Compound; Case; Theory; Remark; Ru 3d5/2 core-level binding energy (CLBE, Fermi-level reference, aligned to one measured peak) [eV]; Ruthenium 3d5/2 core-electron binding energy shift (ΔCEBE) from the same level in the substrate [eV]
Ru(0001)-p(2×2)-O (θ = 1/4, hcp sites); "surface Ru atom (bonded to 9 Ru, and to N of the adsorbate; 1.1 Å below the adsorbate-free surface's top heavy atom) beside intact adsorbed imidazole, 0.99 nm⁻² coverage"; PBEsol ΔSCF on r2SCAN+rVV10 geometries; its lab check passed, but had no case like this; 279.77; -0.23